{"formula": "IrRh3La2Si4", "sg": "P-4m2", "xc": "DFT-r2SCAN", "bare conduction-electron plasma energy Ep [eV]": 3.99, "unscreened plasma energy (minimum over polarisation directions) [eV]": 2.12, "lowest plasmon frequency [eV]": 16.22, "quasi-static Q_LSPR (−ε1/ε2) at 633 nm": 0.00, "total solar absorptance of an opaque surface [%]": 44, "luminous transmittance T_lum for a 10 nm thin film [%]": 33}
{"formula": "BaIrSnGe2", "sg": "I4mm", "xc": "DFT-r2SCAN", "bare conduction-electron plasma energy Ep [eV]": 3.94, "unscreened plasma energy (minimum over polarisation directions) [eV]": 3.73, "lowest plasmon frequency [eV]": 12.99, "quasi-static Q_LSPR (−ε1/ε2) at 633 nm": 0.26, "total solar absorptance of an opaque surface [%]": 42, "luminous transmittance T_lum for a 10 nm thin film [%]": 36}
{"formula": "V3MoGa2C2", "sg": "P3m1", "xc": "DFT-r2SCAN", "bare conduction-electron plasma energy Ep [eV]": 3.83, "unscreened plasma energy (minimum over polarisation directions) [eV]": 1.84, "lowest plasmon frequency [eV]": 18.85, "total solar absorptance of an opaque surface [%]": 47, "luminous transmittance T_lum for a 10 nm thin film [%]": 23, "width of the energy range where the principal components of Re ε differ in sign [eV]": 0.00}
{"formula": "Ga4Ni2Ca3", "sg": "C2/m", "xc": "DFT-r2SCAN", "bare conduction-electron plasma energy Ep [eV]": 3.69, "unscreened plasma energy (minimum over polarisation directions) [eV]": 2.19, "lowest plasmon frequency [eV]": 13.08, "quasi-static Q_LSPR (−ε1/ε2) at 633 nm": 0.41, "total solar absorptance of an opaque surface [%]": 40, "luminous transmittance T_lum for a 10 nm thin film [%]": 35}
{"formula": "Zn2AgCu3", "sg": "C2/m", "xc": "DFT-r2SCAN", "bare conduction-electron plasma energy Ep [eV]": 8.27, "unscreened plasma energy (minimum over polarisation directions) [eV]": 7.36, "lowest plasmon frequency [eV]": 10.20, "quasi-static Q_LSPR (−ε1/ε2) at 633 nm": 6.2, "total solar absorptance of an opaque surface [%]": 16, "luminous transmittance T_lum for a 10 nm thin film [%]": 54}
{"formula": "Sn2InCo3", "sg": "P6/mmm", "xc": "DFT-r2SCAN", "bare conduction-electron plasma energy Ep [eV]": 2.48, "lowest plasmon frequency [eV]": 14.72, "total solar absorptance of an opaque surface [%]": 48, "luminous transmittance T_lum for a 10 nm thin film [%]": 28, "average interband ε₂ between 800 and 2500 nm": 34}
{"formula": "Al2Zn3Ag2", "sg": "C2/m", "xc": "DFT-r2SCAN", "bare conduction-electron plasma energy Ep [eV]": 7.74, "unscreened plasma energy (minimum over polarisation directions) [eV]": 5.30, "lowest plasmon frequency [eV]": 11.96, "quasi-static Q_LSPR (−ε1/ε2) at 633 nm": 1.2, "total solar absorptance of an opaque surface [%]": 19, "luminous transmittance T_lum for a 10 nm thin film [%]": 18}
{"formula": "Au3PtIr2La6", "sg": "C2/m", "xc": "DFT-r2SCAN", "bare conduction-electron plasma energy Ep [eV]": 3.55, "unscreened plasma energy (minimum over polarisation directions) [eV]": 3.41, "lowest plasmon frequency [eV]": 2.35, "transparency window width above the plasmon energy [eV]": 0.00, "quasi-static Q_LSPR (−ε1/ε2) at 633 nm": 1.0, "total solar absorptance of an opaque surface [%]": 43}